Crystal & Symmetry & Case & Method & Atomic volume [Å^3/atom] \\
\hline
HfTi3Si4 & P21/m & -0.75% uniaxial strain along [100] & DFT (r2SCAN) & 15.3 \\